Computed values

* WLaBaNaO6 (Pnnn): harmonic phonons in HSE06 (as a correction to r²SCAN's) maximum HSE06 phonon frequency at Γ (no NAC) 850 1/cm, minimum phonon frequency ω_min from the HSE06 hybrid functional (negative if imaginary, otherwise 0) -44 1/cm, lowest zone-center optical phonon frequency (HSE06, imaginary shown as negative) -44 1/cm, wavenumber of the softest cell-doubling phonon with the HSE06 hybrid functional (negative when imaginary) -14 1/cm, highest HSE06 phonon frequency 850 1/cm